DFT results

PBEsol gives Sr2NiTeO6 (Immm) (spins up-up-down) a largest spin moment on one atom of 1.464 μB and an energy relative to the parallel start of -121.6 meV per Ni atom.
LDA predicts that Cr2CdC (Cm) (spins up-up-down) (remark: doubtful) has a largest spin moment on one atom of 0.002 μB.